[r2SCAN] Co2NbSb2V (space group P-4m2, #115): electronic density of states near the Fermi level (within about 0.2 eV) = 0.577 states/eV per atom, spin polarization around the Fermi energy = 97.03 %, largest local spin magnetic moment μ_spin = 2.121 μB
[RPA@r2SCAN] C2HfW2 (space group R-3m, #166): ΔE_f = -0.42 eV/atom